First-principles data

crystal  symmetry  system  experimental value  theory  remark  computed band gap [eV]
Sc3In2N5  R-3m  +0.8% biaxial strain in the (0001) plane  -  PBEsol  -  0.66
ordered SnSe0.5Te0.5  R-3m  at 3 gigapascals  -  LDA  doubtful: so small a gap may close between the k-points  0.02
O2 Sn1  P3221  -  O2 Sn1 (P42/mnm): band gap = 3.62 eV (300 K)  mBJ  -  3.61
Mo2 W1  Fmmm  -2% strain applied along the [001] axis  -  r²SCAN  -  0.00